{"compound": "Ti2Nb5Mo", "space_group": "I4/mmm, tetragonal", "method": "HSE", "electronic density of states near the Fermi level (within about 0.4 eV) [states/eV per atom]": 1.113}